- YMgAu4 (space group #12): r2SCAN meta-GGA calculated electronic band gap 0.00 eV
- La5Y3As8 (space group #166): r2SCAN+rVV10 wavelength of the dip in R(λ) 520 nm, reflectance at the dip minimum 32 %
- Ti5Si2Te (space group #140): r2SCAN meta-GGA compression modulus 141 GPa
- Fr2NpI6 (space group #225): r2SCAN+U shortest Np–I bond length 3.00 Å, shortest Fr–I bond length 4.28 Å
- LaTiN2 (space group #59): r2SCAN meta-GGA unscreened Drude plasma frequency ħω_p 3.61 eV, minimum unscreened plasma energy over polarizations 3.09 eV, lowest plasmon excitation energy 12.60 eV, −ε′/ε″ (633 nm) 0.03, opaque-surface solar absorptance α_sol 59 %, luminous transmittance T_lum for a 10 nm thin film 67 %
- C22H24N4O10 (space group #2): r2SCAN+rVV10 atomic volume 9.1 Å^3/atom
- Ti6NiRh (space group #139): r2SCAN meta-GGA real part of the dielectric constant at a wavelength of 633 nm -3.2, absorptive part ε2 of the complex permittivity for 633 nm light 19
- BaIr2Ge2 (space group #14): r2SCAN meta-GGA mean atoms-in-molecules (AIM) charge on Ba 1.35 e, mean atoms-in-molecules (AIM) charge on Ir -0.95 e, mean atoms-in-molecules (AIM) charge on Ge 0.27 e
- CuAg6 (space group #139): r2SCAN meta-GGA ΔEf 0.04 eV per atom
- K2CuSnCl5 (space group #36): r2SCAN+rVV10 mean atoms-in-molecules (AIM) charge on K 0.86 e, mean atoms-in-molecules (AIM) charge on Cu 0.61 e, mean atoms-in-molecules (AIM) charge on Sn 1.30 e, mean atoms-in-molecules (AIM) charge on Cl -0.72 e
- NbW2Ir3 (space group #123): r2SCAN meta-GGA colour parameter L* 81, a* value -2, colour coordinate b* 0.00, chroma C* 2
- Sc8NiGa2 (space group #12): r2SCAN meta-GGA N_3d(EF) of Sc in states/(eV·Sc atom) 0.91, N_3d(EF) of Ni in states/(eV·Ni atom) 0.32, N_4s(EF) of Ga in states/(eV·Ga atom) 0.008, N_4p(EF) of Ga in states/(eV·Ga atom) 0.20
- Sc6PtGa5 (space group Cmmm): r2SCAN meta-GGA electron occupation of the 4p subshell per gallium atom 2.4, occupied Ga 4p band centre relative to EF -2.82 eV
- Rb3La2PuTe6 (space group C2/m): r2SCAN+rVV10 DOS effective mass md* of the conduction band 13 m_e, Nc at room temperature 1.1e+21 cm^-3, separation between the lowest conduction band and the next one of the same spin 0.00 eV, energy distance to the bottom of the conduction band of opposite spin 0.75 eV, hole effective mass mh* 4.0 m_e, valence band DOS mass 1.8 m_e
- NbRuGe (space group #189), recoil-free γ-ray resonance absorption by ruthenium-99: r2SCAN meta-GGA Ru Mössbauer isomer shift with respect to ruthenium metal -0.32 mm/s, Ru quadrupole coupling constant -0.16 mm/s, ruthenium electric field gradient (Vzz) -2.04 ×10²¹ V/m², η of the EFG at Ru 0.32
- LaYF6 (space group #84): r2SCAN meta-GGA shortest Y–F bond length 2.19 Å, shortest La–F bond length 2.31 Å
- BaAsO2Cl (space group #63): HSE06 hybrid DFT calculated minimum direct energy gap 4.20 eV, calculated SOC-corrected band gap 4.19 eV
- Sr3Au9Ga2 (space group #71): r2SCAN meta-GGA colour parameter L* 84, a* value -2, colour coordinate b* 5, chroma C* 6
- CaAg4Sn12 (space group #204): r2SCAN meta-GGA calculated SOC-corrected band gap 0.00 eV
- Mg3Au5 (space group #65): r2SCAN meta-GGA shortest Mg–Au bond length 2.70 Å, first-neighbor distance r(Au–Au) 2.82 Å
- Zr3TaN4 (space group R-3m): r2SCAN meta-GGA compression modulus 283 GPa
- Ca2YScSe4 (space group #10): r2SCAN meta-GGA N_3d(EF) of Ca in states/(eV·Ca atom) 0.28, N_4d(EF) of Y in states/(eV·Y atom) 0.88, N_3d(EF) of Sc in states/(eV·Sc atom) 1.60, N_4p(EF) of Se in states/(eV·Se atom) 0.058
- FrKSe5 (space group #8): r2SCAN+rVV10 electron occupation of the 3p subshell per potassium atom 6.0, band center ε_3p − E_VBM of occupied K states -13.78 eV, electron occupation of the 4p subshell per selenium atom 4.4, band center ε_4p − E_VBM of occupied Se states -2.70 eV
- CrSbSe (space group P21/c): r2SCAN meta-GGA electron occupation of the 4p subshell per selenium atom 4.6, band center ε_4p − E_VBM of occupied Se states -3.88 eV
- Rb2Cu2ThSe4 (space group #12): r2SCAN+rVV10 ΔEf -1.31 eV per atom
- ordered PtSe0.5S1.5 (space group #12): r2SCAN+rVV10 effective electron mass in the b direction 0.40 m_e, electron m* at 5° relative to the c axis 0.60 m_e, mn* at 5° to the bc-plane normal 1.4 m_e
- Zr4Cu3As8 (space group #115): r2SCAN meta-GGA real part of the dielectric constant at a wavelength of 633 nm 0.92, absorptive part ε2 of the complex permittivity for 633 nm light 22
- K6ZnP5 (space group #59): r2SCAN+rVV10 ΔEf -0.55 eV per atom
- Nd2O2(O2) (space group C2/m): r2SCAN meta-GGA first-neighbor distance r(O–O) 1.49 Å, shortest Nd–O bond length 2.35 Å
- AcScGeO5 (space group #15): r2SCAN meta-GGA electron occupation of the 4s subshell per germanium atom 0.5, band center ε_4s − E_VBM of occupied Ge states -6.72 eV, electron occupation of the 4p subshell per germanium atom 1.0, band center ε_4p − E_VBM of occupied Ge states -3.92 eV, electron occupation of the 2p subshell per oxygen atom 4.9, band center ε_2p − E_VBM of occupied O states -2.00 eV
- LaMg11Ag (space group C2/m): r2SCAN meta-GGA absorption cross section per unit volume of a small sphere in water from 400 to 700 nm 13 μm²/μm³, absorption cross section per unit volume of a small sphere in water from 700 to 1350 nm 2.9 μm²/μm³
- Y2CuIn3 (space group P3m1): r2SCAN meta-GGA density of states at the Fermi level 0.15 per eV per atom